Calculated properties

crystal & space group & system & theory & mean hole mass by G0W0 [mₑ] \\
\hline
In$_{8}$Mg$_{7}$S$_{4}$Se$_{16}$Sn & P3m1, trigonal & start: HSE06, carriers: holes & G0W0 from HSE06, with spin-orbit coupling where it matters, averaged at 300 K, over all directions & 0.85 \\